DFT results

We ran r²SCAN+rVV10 on LaScSb (P4/nmm) and found that its logarithmic volume derivative of the magnetic moment is 0.38 and its bulk modulus under hydrostatic loading is 65.2 GPa.

We ran r²SCAN+rVV10 shifted to the HSE06 gap on RbNaSe (P4/nmm) and found that its no(589 nm) is 2.01 and its real part of the refractive index for E ∥ c at 589 nm is 2.04.

We ran r²SCAN on AuPdCa3 (P21/c, #14) and found that its average net Bader charge per Ca atom is 1.31 e, its average net Bader charge per Pd atom is -1.95 e and its average net Bader charge per Au atom is -1.97 e.

We ran r²SCAN on SnAlHf4N2 (P-6m2, #187) and found that its reflectivity for light of wavelength 450 nm is 54 %, its reflectivity for light of wavelength 550 nm is 49 %, its reflectivity for light of wavelength 633 nm is 50 % and its reflectivity for light of wavelength 650 nm is 51 %.

When Zr8C3O2 (C2/m, #12) is calculated with r²SCAN, the Zr 4d contribution to N(EF) in states per eV per Zr atom is 0.67, the C 2p contribution to N(EF) in states per eV per C atom is 0.12 and the O 2p contribution to N(EF) in states per eV per O atom is 0.062.

We ran r²SCAN on CuY2Ge3 (Fmmm, #69) and found that its unscreened Drude plasma frequency ħω_p is 3.11 eV, its minimum unscreened ħω_p over polarizations is 2.88 eV, its lowest plasmon excitation energy is 15.37 eV, its solar absorptivity of the opaque material is 47 %, its light transmittance τv of a 10 nm layer is 20 % and its energy width ΔE of the hyperbolic window is 0.00 eV.

When Au8Hf (I4/mmm, #139) is calculated with r²SCAN, the shortest Hf–Au distance is 2.89 Å and the shortest Au–Au distance is 2.90 Å.

When AlFeLa3S7 (P63, #173) is calculated with r²SCAN, the shear modulus is 26.3 GPa, the Young's modulus is 68.9 GPa, the Poisson's ratio is 0.31, the mass per unit volume is 4.39 g/cc, the bulk modulus under hydrostatic loading is 58.8 GPa and the universal anisotropy index (5G_V/GR + KV/KR − 6) is 0.67.